Compound, Case, Theory, Remark, Ead (negative values indicate attraction to the surface) [eV]
"H2O2/α-cristobalite SiO2(101), single-silanol density 4.9 nm⁻²", "adsorbed as the whole molecule, 0.61 per square nanometre", HSE06-D3//r2SCAN+rVV10, the same calculation in r2SCAN+rVV10 missed its lab check, -0.72